First-principles data

1. Os1 Ru1 Ta6 [C2/m, monoclinic]: hybrid DFT (HSE06) calculated band gap 0.00 eV
2. Al1 Mo1 W2 [P42/mmc, tetragonal]: r2SCAN+SOC density of states within about 0.4 eV of the Fermi level 0.396 states/eV per atom
3. Gd1 K1 O3 Pd1 [C2/m, monoclinic], (100)-oriented surface, film thickness 12.5 Å: DFT (PBEsol) mean distance to the nearest neighbour 2.166 Å, distance between the film's outermost nuclei 10.45 Å, shortest distance between two atoms 1.955 Å
4. Ag2 Cu1 S4 Si1 [I-4, tetragonal], substitutional Sb on the Cu site (SbCu), 1-in-4 replacement: MACE-MPA-0 (machine-learned potential) substitution energy 0.05 eV